{"formula": "Cu6SnWSe4S4", "sg": "Imm2, orthorhombic", "xc": "r2SCAN+SOC", "energy of mixing from Cu6SnWSe8 and Cu6SnWS8 in the F-43m structure [meV/atom]": 2.324}